## 2H-AlN, complex formed by an Al vacancy and a Sc-on-Al substitution, charge -1, spin 1, about Cs symmetry, nucleus: Al with 4 N at 1.87 to 1.90 Å, 1.87 Å from the atom with the most spin, mean of 2 alike
HSE06 hybrid DFT results
remark: the isotropic part lacks core polarization
smallest-magnitude principal value of the ²⁷Al hyperfine tensor: -13.0 MHz
intermediate-magnitude principal value of the ²⁷Al hyperfine tensor: -14.7 MHz
principal ²⁷Al hyperfine coupling of largest magnitude: -14.8 MHz